- monoclinic PbGe$_3$Se$_4$ in Pm, no. 6, -1.5% (001) biaxial strain: rev-vdW-DF2 electron effective mass 0.22 m_e